SrPtGe (P213) was studied in r2SCAN, where its states at the Fermi level per eV per atom of its element (Sr 4d) equals 0.16, its states at the Fermi level per eV per atom of its element (Pt 5d) equals 0.10, its states at the Fermi level per eV per atom of its element (Ge 4s) equals 0.014 and its states at the Fermi level per eV per atom of its element (Ge 4p) equals 0.22.